Computed values

Compound; Space group; System; Theory; Result; measured
CoNi3Ge2Si2; Pm; -; PBE; "lattice constant a 5.311 Å; lattice constant b 3.315 Å; lattice constant c 5.837 Å; density 7.053 g/cm³; mean distance to the nearest neighbour 2.313 Å; β of the conventional cell 90.17 °"; -
ordered In0.75Ga0.25Sb; Cm, no. 8; -; PBE; "lattice constant a 15.32 Å; lattice constant b 4.629 Å; lattice constant c 7.991 Å; density 5.367 g/cm³; mean distance to the nearest neighbour 2.785 Å; β of the conventional cell 100.1 °"; -
AlBNAs; Pmm2, no. 25; -; PBEsol; "lattice constant a 2.704 Å; lattice constant b 3.578 Å; lattice constant c 5.029 Å; density 4.324 g/cm³; mean distance to the nearest neighbour 1.815 Å"; -
Zn4Se2TeS; Fmm2; -; r2SCAN; "lattice constant a 8.076 Å; lattice constant b 8.078 Å; lattice constant c 11.39 Å; density 5.176 g/cm³; mean distance to the nearest neighbour 2.412 Å"; -
Sr2NbTiO6; P4/mmm; +1.6% uniaxial strain along [001]; PBE; "lattice constant a 3.992 Å; lattice constant c 8.144 Å; density 5.272 g/cm³; mean distance to the nearest neighbour 2.155 Å; shortest distance from O to its first shell of neighbours 1.996 Å; longest distance from O to its first shell of neighbours 2.039 Å"; -
ordered Mg0.5Zn0.5O; R-3m, no. 166; (0001) in-plane biaxial strain of -1%; PBEsol; "lattice constant a 2.977 Å; lattice constant c 14.71 Å; density 5.370 g/cm³; mean distance to the nearest neighbour 2.102 Å; shortest distance from Mg to its first shell of neighbours 2.093 Å; longest distance from Mg to its first shell of neighbours 2.093 Å"; -
β-Ge3N4; P63/m; +1% biaxial strain in the (0001) plane; PBE; "lattice constant a 8.239 Å; lattice constant c 3.110 Å; density 4.976 g/cm³; mean distance to the nearest neighbour 1.868 Å; shortest distance from Ge to its first shell of neighbours 1.867 Å; longest distance from Ge to its first shell of neighbours 1.883 Å"; "unstrained Ge3N4 (hexagonal): density = 5.25 g/cm³ (powder, 298 K); unstrained Ge3N4 (β, P63/m): a = 8.028, c = 3.077 Å"
BaSrZr2O6; P4/mmm; -; r2SCAN; "lattice constant a 4.178 Å; lattice constant c 8.356 Å; density 5.731 g/cm³; mean distance to the nearest neighbour 2.253 Å; shortest distance from O to its first shell of neighbours 2.062 Å; longest distance from O to its first shell of neighbours 2.116 Å"; -
AgCu7O4; C2/m; +4.5% biaxial strain in the (001) plane; PBEsol; "lattice constant a 6.637 Å; lattice constant b 6.013 Å; lattice constant c 8.049 Å; density 6.436 g/cm³; mean distance to the nearest neighbour 1.860 Å; shortest distance from O to its first shell of neighbours 1.820 Å"; -
Bi2Cr4O11; C2/m, no. 12; -; PBE+U; "lattice constant a 14.43 Å; lattice constant b 3.771 Å; lattice constant c 10.04 Å; β of the conventional cell 132.3 °"; -
CuAuBrI; Pmm2; at 6 GPa; PBEsol; "lattice constant a 4.015 Å; density 7.907 g/cm³; mean distance to the nearest neighbour 2.452 Å; shortest distance from Cu to its first shell of neighbours 2.367 Å; longest distance from Cu to its first shell of neighbours 2.478 Å; change in volume -9.468 %"; -
ordered InSb0.6As0.4; I-4m2, no. 119; (001) in-plane biaxial strain of -0.75%; PBE; "lattice constant a 4.550 Å; lattice constant c 32.33 Å; density 5.405 g/cm³; mean distance to the nearest neighbour 2.768 Å; shortest distance from Sb to its first shell of neighbours 2.839 Å; longest distance from Sb to its first shell of neighbours 2.842 Å"; -
Hf3SnO8; P-4m2, no. 115; -; r2SCAN; "lattice constant a 3.562 Å; lattice constant c 10.50 Å; density 9.752 g/cm³; mean distance to the nearest neighbour 2.040 Å; shortest distance from Hf to its first shell of neighbours 2.036 Å; longest distance from Hf to its first shell of neighbours 2.040 Å"; -
Fe4Co3Pd; Im-3m, no. 229; ε_[111] = +3%, uniaxial; LDA; "lattice constant a 5.674 Å; density 9.220 g/cm³; mean distance to the nearest neighbour 2.436 Å; shortest distance from Fe to its first shell of neighbours 2.436 Å; longest distance from Fe to its first shell of neighbours 2.517 Å; mean transverse strain -0.746 %"; -
Sc4FeAu9Si7; P-6, no. 174; -; PBE; "lattice constant a 10.35 Å; lattice constant c 4.083 Å"; -
indium arsenide; -; -; PBE; "lattice constant a 6.190 Å; density 5.315 g/cm³; mean distance to the nearest neighbour 2.680 Å; shortest distance from In to another atom 2.680 Å"; a = 6.058 Å (sphalerite, 298 K), density = 5.67 g/cm³ (zincblende, 300 K)